Simulation summary

crystal, space group, system, theory, remark, result, expt.
Al5N3PAs, Imm2, "+1% biaxial strain in the (010) plane, other dimensions held", DFT-PBEsol, -, DOS within ~0.2 eV of E_F 0.051 states/eV per atom, -
Fe2Pt3Cu2, C2/m, -, PBEsol+DMFT, -, computed VBM–CBM gap 0.00 eV, -
Ba2Cu2PSbF2, P4mm, -, SevenNet-l3i5 (machine-learned potential), -, minimum optical phonon frequency ω_min at the Γ point (imaginary modes negative) 31.67 cm⁻¹, -
CsCuAs, C2/m, -1% biaxial strain in the (100) plane, DFT-r2SCAN, -, volume per atom 31.0 Å³/atom, -
CsMnBr3, Pm-3m, on the lattice of CsMnCl3, GAM, -, harmonic mean of the directional hole effective masses 0.709 m₀; largest local spin magnetic moment μ_spin 4.380 Bohr magnetons, "unstrained CsMnBr3 (CsNiCl3 type, P63/mmc): ordered moment 3.5 μB (for Mn, 4.5 K)"
BaCdAsF, P4/nmm, -1.5% uniaxial strain along [001], DFT-r2SCAN, -, electron band mass 0.25 m₀, -
TiMnFeGa, P-43m, -, MACE-MPA-0 (machine-learned potential), -, modulus of rigidity (Hill average) 77.94 GPa; VRH-averaged elastic modulus E 196.0 GPa; C11 191.3 GPa; C12 106.3 GPa; C44 116.9 GPa; Poisson's ratio (Voigt–Reuss–Hill average) 0.257, -
CrTe5, Cmcm, -, BEEF-vdW, -, magnetic moment per atom 0.34 μB per atom, -
CaGaPb, P63/mmc, -, SevenNet-l3i5 (machine-learned potential), -, volume per atom 27.4 Å³/atom, -
Sr2MnWO6, P21/c, -, DFT-PBEsol, not the ground state, computed VBM–CBM gap 0.00 eV, -
ordered Mg0.25Hg0.25Zn0.5S, I-42m, -, DFT-PBEsol, -, harmonic mean of the directional hole effective masses 0.390 m₀, -
VMn3Se6, R-3, +1.6% biaxial strain in the (0001) plane, DFT-HSE06, -, largest local spin magnetic moment μ_spin 4.380 Bohr magnetons, -
Ag2NiGeSe4, I-4, no spin, DFT-PBEsol, -, volume per atom 22.9 Å³/atom, -
ZrPt2S6, C2/m, -0.5% uniaxial strain along [010], CAM-B3LYP, -, computed VBM–CBM gap 4.69 eV, -
Ca2CoOsO6, I4/m, -, MACE-MPA-0 (machine-learned potential), without LO-TO splitting, top zone-centre optical mode 672 cm⁻¹, -
CdTlSbS, R3m, -, BLYP, -, volume per atom 34.8 Å³/atom, -